Simulation summary

1. AgInTeSe [#24], neutral vacant selenium site (VSe), Se-rich: r2SCAN+rVV10 formation energy without structural relaxation 3.32 eV, change in net magnetisation 0.0 μ_B
2. Ti2Co2In [Cmmm], neutral In vacancy, In-rich: r2SCAN formation energy without structural relaxation 2.54 eV, change in net magnetisation 0.3 μ_B
3. Ti$_{5}$CN$_{4}$ [#166], neutral vacant titanium site (VTi), site 3a at 0 0 0, Ti-rich: r2SCAN formation energy without structural relaxation 3.96 eV, change in net magnetisation 0.0 μ_B
4. CaCu$_{2}$O$_{3}$ (calcium copper oxide) [#59], neutral vacant calcium site (VCa), Ca-rich: r2SCAN formation energy without structural relaxation 8.56 eV, change in net magnetisation 0.0 μ_B
5. CaZn2Si2 [I4/mmm], neutral Si vacancy, Si-rich: r2SCAN formation energy without structural relaxation 1.03 eV
6. Ba$_{2}$CaB$_{6}$O$_{12}$ [#148], neutral vacant oxygen site (VO), site 18f at 0.04 0.21 0.41, O-rich: r2SCAN formation energy without structural relaxation 6.92 eV, change in net magnetisation 0.0 μ_B
7. Zr$_{4}$Ni$_{2}$H$_{9}$ (zirconium nickel hydride) [#2], neutral vacant nickel site (VNi), site 2i at 0.15 0.85 0.65, Ni-rich: r2SCAN formation energy without structural relaxation 1.70 eV, change in net magnetisation 0.0 μ_B
8. Ba$_{2}$Mg$_{3}$F$_{10}$ (barium magnesium fluoride) [#12], neutral vacant magnesium site (VMg), site 4i at 0.32 0 0.98, Mg-rich: r2SCAN formation energy without structural relaxation 13.90 eV, change in net magnetisation 2 μ_B
9. Ta$_{6}$Zn$_{7}$ intermetallic [#166], neutral vacant tantalum site (VTa), site 6c at 0 0 0.35, Ta-rich: r2SCAN formation energy without structural relaxation 2.89 eV, change in net magnetisation 0.0 μ_B
10. Ag2Ti4O9 [C2/m], neutral O vacancy, site 4i at 0.48 0 0.14, O-rich: r2SCAN formation energy without structural relaxation 5.01 eV, change in net magnetisation 0.0 μ_B
11. Al$_{2}$CTe [#122], neutral vacant carbon site (VC), C-rich: r2SCAN formation energy without structural relaxation 2.87 eV, change in net magnetisation 0.0 μ_B
12. LaPd$_{2}$Ga intermetallic [#62], neutral vacant lanthanum site (VLa), La-rich: r2SCAN formation energy without structural relaxation 3.89 eV, change in net magnetisation 0.0 μ_B
13. ordered In$_{0.75}$Ga$_{0.25}$P [#215], neutral vacant gallium site (VGa), Ga-rich: r2SCAN formation energy without structural relaxation 5.00 eV
14. Ag$_{3}$AsS$_{3}$ [#161], neutral vacant silver site (VAg), Ag-rich: r2SCAN formation energy without structural relaxation 0.53 eV
15. BaNd2O4 [Pnma], neutral Ba vacancy, Ba-rich: r2SCAN formation energy without structural relaxation 9.65 eV
16. Fe$_{3}$N (iron nitride) [#20], neutral vacant iron site (VFe), site 4a at 0.16 0 0, Fe-rich: r2SCAN formation energy without structural relaxation 1.01 eV, change in net magnetisation 2.9 μ_B